Compound; Space group; System; Functional; Remark; Result
bare tungsten(110); -; "reaction C3H9Si* + H2O → C3H10Si + OH* at a full inhibitor layer of chlorotrimethylsilane (bound by SiMe3Cl → SiC3H9* + Cl*; 2.0 per nm²), surface cell area 1.48 nm²"; r2SCAN+rVV10; "this method missed its lab check on layers' densities and losses; the products lie above the transition state"; transition-state energy referenced to the reactants at infinite separation -0.22 eV
zinc-blende aluminium arsenide; F-43m, No. 216; fluorine substitutional on arsenic (F(As)), charge state +2, off-center F, free-carrier scattering neglected, defect concentration 1×10²⁰ cm⁻³; PBEsol (partly with r2SCAN force constants) + T-matrix and Boltzmann transport; "the same calculation in r2SCAN missed its lab check on dopants that give free carriers; the defect's scattering is probably a little low"; "average defect scattering rate of 0.5 THz phonons from the force-constant difference alone 0.11 ns⁻¹; average defect scattering rate of 1 THz phonons from the force-constant difference alone 2.5 ns⁻¹; average defect scattering rate of 1.5 THz phonons from the force-constant difference alone 27 ns⁻¹; average defect scattering rate of 2 THz phonons from the force-constant difference alone 150 ns⁻¹; average defect scattering rate of 3 THz phonons from the force-constant difference alone 110 ns⁻¹; average defect scattering rate of 4 THz phonons from the force-constant difference alone 110 ns⁻¹"
polar o-HfO2 with 6.25% of the cations replaced by Bi and 1.56% of the O sites left vacant as compensation; -; 0 GPa, Hf30Bi2O63 quasirandom supercell, single configuration, single domain, 1-axis on the long axis, 3-axis on the polarization vector as defined from cubic fluorite; HSE06 hybrid DFT; not checked against measurements; "elastic constant C11 336 GPa; elastic constant C22 383 GPa; elastic constant C33 385 GPa; elastic constant C23 125 GPa; elastic constant C13 96 GPa; elastic constant C12 128 GPa"
wurtzite beryllium monoxide; -; nitrogen substitutional on oxygen (N(O)), charge state -1, free-carrier scattering neglected, defect concentration 1 × 10²⁰ cm⁻³, directionally averaged; HSE06 (partly with r2SCAN force constants) + T-matrix and Boltzmann transport; "the same calculation in r2SCAN missed its lab check on dopants that give free carriers; the defect's scattering is probably a little low; the change in the bonds probably reaches beyond the atoms calculated"; lattice thermal conductivity at 300 K with defect scattering from force-constant changes only 322 W/(m·K)